First-principles data

PBE run on PtNiAl₃ in P3m1 finished: electronic density of states near the Fermi level (within about 0.2 eV) = 0.218 states/eV per atom, G_Hill = 77.45 GPa, VRH Young's modulus = 195.9 GPa, second-order elastic constant C11 = 226.9 GPa, second-order elastic constant C12 = 89.02 GPa, second-order elastic constant C13 = 84.66 GPa
revPBE+D3(BJ) run on vulcanite (copper(II) telluride) in Pmmn, nanosheet, 2 ML finished: electronic density of states near the Fermi level (within about 0.2 eV) = 0.361 states/eV per atom
LDA run on Au₄Cu(0 0 1) surface in C2/m, film 17.5 angstroms in thickness finished: electronic density of states near the Fermi level (within about 0.2 eV) = 0.297 states/eV per atom
r2SCAN run on Ni2In3 in P-3m1, (0001) surface, 16.1 Å film finished: electronic density of states near the Fermi level (within about 0.2 eV) = 0.369 states/eV per atom
PBEsol run on Al in Fm-3m, (001) surface, 4.0 Å film finished: electronic density of states near the Fermi level (within about 0.2 eV) = 0.525 states/eV per atom
PBEsol run on RuRh(0 0 1) surface in C2/m, film 16.5 angstroms in thickness finished: electronic density of states near the Fermi level (within about 0.2 eV) = 1.237 states/eV per atom
PBE run on TiTaRu2 in Pmma, (100) surface, 6.7 Å film (remark: doubtful) finished: electronic density of states near the Fermi level (within about 0.2 eV) = 0.893 states/eV per atom
PBE run on Nb4FeSe8 in C2/m, sheet, 1 layer finished: electronic density of states near the Fermi level (within about 0.2 eV) = 0.422 states/eV per atom
r2SCAN run on NbAsP(1 0 0) surface in C2/m, film 7.9 angstroms in thickness finished: electronic density of states near the Fermi level (within about 0.2 eV) = 0.270 states/eV per atom
PBE run on NiFe in P4mm finished: electronic density of states near the Fermi level (within about 0.2 eV) = 0.758 states/eV per atom, spin polarization P close to the Fermi level = -47.62 %, maximum spin magnetic moment on a single atom = 2.653 μ_B [experiment: Fe0.5Ni0.5 (alloy, Fm-3m): ordered moment 2.6 μB (for Fe, neutron diffraction and magnetometry)]
PBEsol run on IrPd₂NiGe₂(0 0 1) surface in P-4m2, film 19.3 angstroms in thickness finished: electronic density of states near the Fermi level (within about 0.2 eV) = 0.469 states/eV per atom
LDA run on TiPdSi₂(1 0 0) surface in Pmn2₁, film 9.8 angstroms in thickness finished: electronic density of states near the Fermi level (within about 0.2 eV) = 0.469 states/eV per atom
r2SCAN run on Ti₄CN(1 0 0) surface in Cmmm, film 7.1 angstroms in thickness finished: electronic density of states near the Fermi level (within about 0.2 eV) = 0.949 states/eV per atom
PBE run on TiMoN2 in P-3m1, (10-10) surface, 12.2 Å film finished: electronic density of states near the Fermi level (within about 0.2 eV) = 0.428 states/eV per atom
PBEsol run on TiTaC₂(10-10) surface in R-3m, film 5.4 angstroms in thickness finished: electronic density of states near the Fermi level (within about 0.2 eV) = 0.641 states/eV per atom
PBEsol run on CdMnTe2 in P-3m1, (11-20) surface, 6.1 Å film finished: electronic density of states near the Fermi level (within about 0.2 eV) = 0.466 states/eV per atom, spin polarization P close to the Fermi level = 4.10 %, maximum spin magnetic moment on a single atom = 4.120 μ_B
PBEsol run on rutile vanadium dioxide finished: electronic density of states near the Fermi level (within about 0.2 eV) = 0.502 states/eV per atom, spin polarization P close to the Fermi level = 86.65 %, maximum spin magnetic moment on a single atom = 1.002 μ_B
PBEsol run on K, (0001) film, about 8 Å thick, with Na for the outermost K finished: electronic density of states near the Fermi level (within about 0.2 eV) = 0.811 states/eV per atom
LDA run on Mn₃Ga(0001) surface in P6₃/mmc, film 6.1 angstroms in thickness finished: electronic density of states near the Fermi level (within about 0.2 eV) = 1.359 states/eV per atom, spin polarization P close to the Fermi level = 15.25 %, maximum spin magnetic moment on a single atom = 0.274 μ_B
optB88-vdW run on SnCu, thin film exposing the (10-10) face, ≈7 Å thick, Sn → Au substitution at the outermost Sn sites finished: electronic density of states near the Fermi level (within about 0.2 eV) = 0.541 states/eV per atom
PBE run on aluminum arsenide, thin film exposing the (11-20) face, ca. 9 Å thick finished: electronic density of states near the Fermi level (within about 0.2 eV) = 0.250 states/eV per atom
PBE run on WC-type molybdenum phosphide(11-20) surface, film 9.6 angstroms in thickness finished: electronic density of states near the Fermi level (within about 0.2 eV) = 0.899 states/eV per atom
LDA run on Ga₃PBi₂ in Imm2 finished: electronic density of states near the Fermi level (within about 0.2 eV) = 0.071 states/eV per atom
r2SCAN run on CoPd₂Ni₃(0 1 0) surface in Amm2, film 5.6 angstroms in thickness finished: electronic density of states near the Fermi level (within about 0.2 eV) = 1.140 states/eV per atom, spin polarization P close to the Fermi level = -70.65 %, maximum spin magnetic moment on a single atom = 2.197 μ_B
LDA run on rock-salt titanium mononitride(0 0 1) surface, film 12.6 angstroms in thickness finished: electronic density of states near the Fermi level (within about 0.2 eV) = 0.342 states/eV per atom
PBE+D3(BJ) run on ordered Ba₀.₇₅Sr₀.₂₅(1 1 0) surface in Fm-3m, film 10.3 angstroms in thickness finished: electronic density of states near the Fermi level (within about 0.2 eV) = 1.353 states/eV per atom
optB88-vdW run on MnFeNi₂ in Pmmm finished: electronic density of states near the Fermi level (within about 0.2 eV) = 0.893 states/eV per atom, ⟨vF⟩ = 3.017 10⁵ m/s, spin polarization P close to the Fermi level = -44.51 %, maximum spin magnetic moment on a single atom = 3.334 μ_B
r2SCAN run on tetragonal germanium arsenide(1 0 0) surface, film 9.3 angstroms in thickness (remark: doubtful) finished: electronic density of states near the Fermi level (within about 0.2 eV) = 0.399 states/eV per atom
PBEsol run on RuIr(1 1 0) surface in P4/mmm, film 9.5 angstroms in thickness finished: electronic density of states near the Fermi level (within about 0.2 eV) = 1.193 states/eV per atom
r2SCAN run on TaWSi₄(1 0 0) surface in C2/m, film 16.0 angstroms in thickness finished: electronic density of states near the Fermi level (within about 0.2 eV) = 0.383 states/eV per atom
PBE run on Ni₂TlS₂ in I4/mmm finished: electronic density of states near the Fermi level (within about 0.2 eV) = 0.890 states/eV per atom
PBEsol run on WNbO4 in Cmmm, (010) surface, 7.0 Å film finished: electronic density of states near the Fermi level (within about 0.2 eV) = 0.459 states/eV per atom